First-principles data

an extra Mo atom in amorphous La2Si2O7, charge +5, Fermi level at mid-gap, mean over cells' lowest sites / r2SCAN+rVV10 on r2SCAN geometries (remark: not checked against measurements; a learned potential made the glass) / incorporation energy with respect to bulk Mo: 0.39 eV / E<sub>sol</sub> vs. isolated Mo atom: -5.59 eV
LaF<sub>3</sub>(0001), ligand transfer F* + SiHCl3 → Cl* + SiHFCl2, which hands Cl to a top La atom (originally bonded to 9 F), 1.33 nm² surface cell / r2SCAN+rVV10 (remark: other bonds change too) / zero-point energy contribution to the activation energy from the adsorbed state: -0.02 eV / ZPE correction to E<sub>TS</sub> (referenced to separated reactants): 0.03 eV / zero-point vibrational energy correction to the adsorption energy before reaction: 0.05 eV / ZPE(separated products) − ZPE(separated reactants): 0.02 eV
ordered Hf<sub>0.5</sub>Zr<sub>0.5</sub>O<sub>2</sub> (Pc), tantalum at the hafnium position adjacent to yttrium at the zirconium position (Ta<sub>Hf</sub>–Y<sub>Zr</sub>), polar orthorhombic phase, Hf and Zr in alternate (001) planes, charge -1, spin 1/2, about C1 symmetry, nucleus: Hf with 7 O at 2.05 to 2.28 Å, 3.79 Å from the atom with the most spin / HSE06 / net spin within the atom's Voronoi cell: 0.004 electrons / d-projected spin magnetization within the atom's PAW sphere: 0.003 electrons
fourth transition state in the aqueous cleavage of the Ge-O bond of Ge(OH)F2-OSiH3 (a cluster model of SiGe's oxide) by OH⁻, 3 further explicit waters, etchant at 1 mol/L, associative path; at this point: 2 H transfers / ωB97M-V/SMD//B3LYP-D4 / bond order (Wiberg) of the Ge–O linkage to the departing fragment: 0.41 / IAO net charge q(Ge) of the central atom: 1.74 e / IAO charge on the leaving O: -0.92 e
beta-Si<sub>3</sub>N<sub>4</sub>, magnesium at the silicon position adjacent to phosphorus at the silicon position (Mg<sub>Si</sub>–P<sub>Si</sub>), charge +1, spin 1, about C1 symmetry, nucleus: N with 2 Si at 1.72 to 1.74 Å and 1 Mg at 1.98 Å, 3.17 Å from the atom with the most spin / PBEsol on HSE06 geometries / ¹⁴N Fermi contact hyperfine constant: 3.58 MHz / nitrogen-14 anisotropic hyperfine parameter (A∥ − a)/2: 8.14 MHz / ¹⁴N nuclear quadrupole coupling constant: 1.73 MHz / net spin within the atom's Voronoi cell: 0.364 electrons
alpha-quartz SiO<sub>2</sub> (P3<sub>2</sub>21), zirconium at the silicon position adjacent to hydrogen at an interstitial site (Zr<sub>Si</sub>–H<sub>i</sub>), net spin moment: 1 μB for charge 0, 0 μB for charge -1, metastable defect configuration for charge -1 / DD-r2SCAN (remark: one charge is never the lowest (negative U)) / generalized coordinate change ΔQ, charge states 0/-1: 11.10 amu^½ Å / largest single-atom relaxation between charge states 0 and -1: 1.44 angstrom
cubic diamond (C), substitutional chlorine dopant (Cl<sub>C</sub>), N↑ − N↓ equivalent to 2 μB at q = +1 and 3 μB at q = 0 / DD-r2SCAN (remark: the spin is unsure; such values missed their lab check) / relaxation energy in charge state +1, from the equilibrium geometry of charge state 0: 0.77 eV / S<sub>HR</sub> in charge state +1, from the geometry of charge state 0: 12 / effective harmonic phonon energy of the q = +1 potential energy curve in the +1/0 configuration coordinate diagram: 64 meV / relaxation energy in charge state 0, from the equilibrium geometry of charge state +1: 0.84 eV / S<sub>HR</sub> in charge state 0, from the geometry of charge state +1: 13 / effective harmonic phonon energy of the q = 0 potential energy curve in the +1/0 configuration coordinate diagram: 66 meV
zinc blende ZnSe, selenium vacancy (V<sub>Se</sub>), N↑ − N↓ equivalent to 1 μB at q = +1 and 0 μB at q = 0 / DD-r2SCAN (remark: one charge is never the lowest (negative U)) / (+/0) donor level above the valence band: 1.20 eV / (+/0) donor level below the conduction band: 1.61 eV
wurtzite GaN (P63mc), Mn on Ga's site next to interstitial Be, in its lowest form at each charge / HSE06 (remark: the pair may not be bound; a charge isn't stable at this strain; not checked against measurements) / defect level E(+3/+2) − E<sub>v</sub>, (001) biaxial strain of +2%: -0.089 eV
an N dangling bond (backed by two Ga and one Al) with O in place of the N near the interface of Si3N4 on the polar faces of Al0.25Ga0.75N, 1.1 Å into the Al0.25Ga0.75N from interface 2, the N face, (000-1), of Al0.25Ga0.75N against Si3N4 / HSE06 (remark: one site in one model; not checked against measurements) / passivation reaction energy (negative = exothermic) with O<sub>2</sub> and N<sub>2</sub> molecules as reservoirs, E<sub>F</sub> at mid-gap of Al<sub>0.25</sub>Ga<sub>0.75</sub>N: -4.37 eV
NH<sub>3</sub>* dissociation to NH<sub>2</sub>* and H* on the Ir(211) surface at a Cp precoverage of 1.6 nm⁻², surface cell area 1.82 nm² / optB88-vdW//rev-vdW-DF2 (remark: the same calculation in rev-vdW-DF2 missed its lab check on clean surfaces' barriers; the clean surface's cell may differ in width) / TS energy shift, covered minus clean surface, gas-referenced: 0.29 eV
reaction Ni(Me-amd)2* → Ni(CH3NC(CH3)NCH2)(Me-amd)* + H* on Al/Ni-terminated NiAl(110) precovered with 5.5 C2H5 per nm², 1.64 nm² cell, Me-amd: N,N'-dimethylacetamidinate / RPBE//rev-vdW-DF2 (remark: the barrier may be far too high, as the path may not begin at the reactant's lowest pose; counts from the reactant's rearranged layer; the top may be too high, as its layer is in a higher form than the reactant's; the search may have missed a lower arrangement of the layer; getting through the layer probably has a higher barrier) / apparent activation energy relative to the gas-phase reactant: 5.30 eV
Si(001)/SiO<sub>2</sub> interface, model 2, Si dangling bond (backed by three Si, a centre of the Pb family) near the interface, 1.1 Å into the Si from interface 1, total charge +1, reaction: Si-H → bare Si + H in a nearby bond / HSE06 + transition-state theory with a kT/h prefactor (remark: one path at one site in one model; this method missed its lab check) / log10(k<sub>reverse</sub> [s⁻¹]) at 125 °C, incl. ZPE: 4.5 / log10(k<sub>reverse</sub> [s⁻¹]) at 400 °C, incl. ZPE: 8.2
gas-phase ligand exchange Ti(N(CH3)2)2Cl2 + BH3 → TiH(N(CH3)2)2Cl + BH2Cl / CCSD(T)//ωB97X-D3(BJ) (remark: not checked against measurements) / ΔH<sub>rxn</sub> at 298 K: 98.8 kJ/mol
gas-phase formation of PtH<sub>3</sub>F<sub>3</sub> and BH<sub>2</sub>F from PtH<sub>2</sub>F<sub>4</sub> and BH<sub>3</sub> via ligand exchange / ωB97X-D3(BJ) / length of the reacting Pt–F bond in the first reactant: 2.10 angstrom / MBO(Pt–F) for the reacting bond in the first reactant: 0.38 / first reactant's Hirshfeld charge on platinum: 0.69 e / B–H interatomic distance for the bond undergoing reaction in the second reactant: 1.20 angstrom / Mayer bond order of the second reactant's reacting boron–hydrogen bond: 0.98 / Hirshfeld charge on B in the second reactant: 0.18 e
intermediate of the gas-phase ligand exchange Rh(acac)(cod) + SiCl4 → Rh(cod)Cl + SiCl3OC(CH3)(CHC(CH3)(O)), singlet, with both the old and the new bonds; acac: acetylacetonate, cod: 1,5-cyclooctadiene / PBE0-D3(BJ)//ωB97X-D3(BJ) (remark: not checked against measurements) / enthalpy change from the free reactants at 298 K: 24.2 kJ/mol
amorphous Al2O3 on amorphous InGaZnO4, In atom (bonded to 6 O at 2.08 to 2.41 Å; 2.8 Å from the defect's centre; 0.7 Å into the amorphous InGaZnO4 from the interface) at an O vacancy with added N (charge +5; 1.9 Å into the amorphous InGaZnO4 from the interface) in a stack / HSE06 ΔSCF (remark: atoms' shifts narrowly missed their lab check; one small model of the interface; includes a wider rearrangement of the stack; an unsure alignment; atoms move off their sites; the passivant doesn't stay bonded at the defect) / In 3d CLS vs. mean BE inside defect-free a-InGaZnO<sub>4</sub>: 1.16 eV
hexagonal Ta<sub>5</sub>N<sub>6</sub> (P6<sub>3</sub>/mcm), fluorine trapped by the nitrogen vacancy, fluorine with 4 Ta and 4 N in its coordination shell / r2SCAN (remark: the real crystal is probably full of vacancies, unlike this ideal one) / ħω_min of the three F normal modes (frozen host): 29 meV / second-lowest of the three local vibrational mode energies of F (host atoms fixed): 30 meV / highest vibrational mode energy ħω of F (host atoms fixed): 48 meV
Rh(acac)(CO)<sub>2</sub>* → Rh(CO)<sub>2</sub>* + acac* on Rh(211) with 7.9 O per nm² preadsorbed, 1.78 nm² cell, acac: acetylacetonate / harmonic transition-state theory on rev-vdW-DF2 (remark: this method missed its lab check on clean surfaces' barriers; the surface itself rearranges; DFT didn't follow the whole path; may be too fast, as any rise to the separated fragments isn't counted) / log10 of the forward rate coefficient in s⁻¹ at 200 °C: 5.3 / log10 of the forward rate coefficient in s⁻¹ at 300 °C: 6.5 / log10 of the forward rate coefficient in s⁻¹ at 400 °C: 7.4 / log10 of the reactive sticking probability at 300 °C, assuming no blocking by the layer: -0.1
polar o-HfO<sub>2</sub> co-doped with cation-site Sc (6.25%) and anion-site H (3.12%), zero external stress, random alloy modelled by one Hf<sub>30</sub>Sc<sub>2</sub>O<sub>62</sub>H<sub>2</sub> SQS / r2SCAN (remark: not checked against measurements) / bulk modulus K (VRH): 216 GPa / polycrystalline shear modulus in the Hill approximation: 114 GPa
monoclinic ZrO2 (P21/c), W on Zr's site, charge -1, spin 3/2, about C1 symmetry, nucleus: O with 2 Zr at 2.00 to 2.15 Å and 1 W at 2.03 Å, 2.03 Å from the atom with the most spin / DD-PBE0 on HSE06 geometries / ¹⁷O A<sub>iso</sub>: 1.06 MHz / ¹⁷O dipolar hyperfine coupling T (A∥ = a<sub>iso</sub> + 2T): 1.55 MHz / ¹⁷O NQCC: -1.36 MHz / net spin within the atom's Voronoi cell: 0.104 electrons
(001)-oriented polar orthorhombic ZrO<sub>2</sub> (space group Pca2_1) between short-circuited titanium-terminated TiN(111) electrodes, 8 cation planes thick, rock-salt TiN strained to fit the film, abrupt single-domain model, polarization counted from cubic fluorite, with 1/2 O added and 1/2 H added for each outermost cation at its top interface, polarized toward the top interface / HSE06 band edges on the r2SCAN+rVV10 line-up (remark: this method missed its lab check) / electron barrier Φ<sub>e</sub> at the interface with negative bound polarization charge: 1.28 eV / electron barrier height for polarization directed toward the interface: 1.09 eV / hole Schottky barrier height with polarization pointing away from the interface: 4.31 eV / hole injection barrier at the electrode to which the polarization points: 4.50 eV
amorphous In-Ga-Zn oxide (In:Ga:Zn = 1:1:4), H atom (neighbours Zn at 1.57 Å (which has 3 O), In at 1.95 Å (4 O); nearest O at 2.34 and 2.54 Å) at an O vacancy with one H 3.6 Å away (charge 0; as H on metal; the missing O was bonded to 2 In and 2 Zn; the metals nearest to the vacant site are In at 1.9 Å, In at 2.2 Å, Zn at 2.3 Å, Zn at 2.5 Å and In at 3.5 Å) / LAK on r2SCAN geometries (remark: a learned potential made the glass; it may ionize in a larger cell; this form is never the stable one in HSE06) / local s spin magnetization inside the PAW sphere: 0.001 electrons
orthorhombic Hf<sub>0.5</sub>Zr<sub>0.5</sub>O<sub>2</sub>(100)/amorphous SiO<sub>2</sub> stack, O atom (bonded to 2 Si at 1.56 to 1.71 Å with an angle of 134°; 1.8 Å from the defect's centre; 5.9 Å into the amorphous SiO2 from the other interface) at an O vacancy (charge +2; 5.8 Å into the amorphous SiO2 from the interface) in a stack / r2SCAN ΔSCF on HSE06 geometries (remark: atoms' shifts narrowly missed their lab check; one small model of the interface; the alloy is an ordered stand-in; includes this model's interface dipole) / O 1s core-level binding-energy shift relative to the mean line inside the defect-free orthorhombic Hf<sub>0.5</sub>Zr<sub>0.5</sub>O<sub>2</sub>: 4.61 eV